Calculated properties

DFT-HSE06 run on Rb2K2CdP2 (rubidium potassium cadmium phosphide) (R-3m), (11-20) slab, d_slab = 11.6 Å finished: computed E_g = 1.0 eV
DFT-PBEsol run on SnSiO4 (I41md) finished: hole effective mass (harmonic mean over directions) = 1.372 m_e, G_VRH = 95.51 GPa, E_Hill = 249.7 GPa, maximum phonon frequency at Γ (simulation cell) = 854.9 cm^-1, Poisson's ratio from the Hill-averaged bulk and shear moduli = 0.307, polycrystalline longitudinal elastic wave velocity v_l = 7.685 km/s
DFT-HSE06 run on RuSnSe (ruthenium tin selenide), slab cut parallel to the (010) plane, film thickness ~9 Å, plane indexed on the ordered lattice finished: computed E_g = 0.0 eV
WC run on Ni7Li3Cu2 intermetallic (Pmm2) finished: magnetic moment = 0.2 μB/atom
DFT (LDA) run on K2AuAgO4 (Amm2), (010) surface, 4.3 Å film finished: electron affinity (EA) = 3.0 eV
BEEF-vdW run on Co3NiGe8 (cobalt nickel germanide) (C2) finished: DOS within ~0.4 eV of E_F = 0.339 states/eV per atom
DFT-r2SCAN run on Zr4ZnGa intermetallic (P4/mcc) finished: ΔE_f = -0.4 eV atom⁻¹
vdW-DF-cx run on TaNi5 intermetallic (F-43m), point defect Fe(Ni) (16-fold site), 1/20 substitution (remark: doubtful: it includes the strain energy of another functional's geometry) finished: substitutional energy = 0.6 eV
HSE12 run on Y2ScAlO6 (yttrium scandium aluminum oxide) (P21/c), (010) slab, d_slab = 11.1 Å finished: ionization potential (IP) = 7.4 eV
vdW-DF-C09 run on Ag5Se4 (silver selenide) (I4/m), (001) slab, d_slab = 8.6 Å (remark: doubtful: it includes the strain energy of another functional's geometry) finished: surface energy σ = 0.4 J m⁻²
DFT-HSE06 run on Rb2AcYSe4 (rubidium actinium yttrium selenide) (P2/m) finished: computed max. energy gap near E_F = 3.019 eV, computed gap between the highest occupied and lowest unoccupied levels = 3.019 eV
r²SCAN+D3(BJ) run on Zn3Al intermetallic (P4/mmm) finished: DOS within ~0.2 eV of E_F = 0.288 states/eV per atom
DFT-HSE06 run on BaHgSnS4 (Ama2), neutral Hg interstitial, 28-atom cell, from the pure elements (remark: doubtful: it includes the strain energy of another functional's geometry) finished: formation energy E_f = 0.8 eV
HISS+SOC run on tetragonal zircon BiVO4 (I41/amd), (100) slab, d_slab = 7.3 Å (remark: doubtful: it includes the strain energy of another functional's geometry) finished: surface energy σ = 0.2 J m⁻²
PET-OMat-S (machine-learned potential) run on Mn2Ru2Rh2SiGe (P-4m2) finished: volume = 13 Å³/atom
DFT-PBEsol run on Ni2AuSn4 intermetallic (R-3m) finished: volume = 19 Å³/atom
r²SCAN+rVV10 run on HCrO2 (Cc) finished: largest on-site spin moment = 2.519 Bohr magnetons
DFT (LDA) run on Zn2SiF8 (C2/m), Cl substituting for F (2-fold site), 1 in 24 (remark: doubtful: it includes the strain energy of another functional's geometry) finished: substitutional energy = 3.4 eV
DFT-r2SCAN run on ZnO (zinc oxide) (Pnma), (100) slab, d_slab = 14.2 Å finished: ionization potential (IP) = 6.0 eV [experimental value: ZnO (P63mc): ionisation energy = 7.92 eV]
DFT-HSE06 run on Zr5Pb3Sb (zirconium lead antimonide) (P63/mcm), point defect V(Zr)⁰ (7-fold site), 36-atom supercell, referenced to the pure elements (remark: doubtful: it includes the strain energy of another functional's geometry) finished: formation energy E_f = 2.0 eV
r²SCAN+rVV10 run on FeCoNi2 (P-3m1), (11-20) surface, 7.4 Å film (remark: doubtful: it includes the strain energy of another functional's geometry) finished: surface energy σ = 2.8 J m⁻²
MACE-MPA-0+D3(BJ) (machine-learned potential) run on CdHgGeSiP4 (I-4) finished: G_VRH = 26.29 GPa, E_Hill = 71.34 GPa, elastic constant C11 = 118.6 GPa, elastic constant C12 = 76.31 GPa, elastic constant C13 = 71.12 GPa, elastic constant C33 = 88.21 GPa
PET-OMat-S (machine-learned potential) run on La3Rh2In3 intermetallic (P-62m) finished: volume = 26 Å³/atom
MACE-MPA-0 (machine-learned potential) run on La2ScInO6 (P21/c) (remark: without LO-TO splitting) finished: top zone-centre optical mode = 599 cm^-1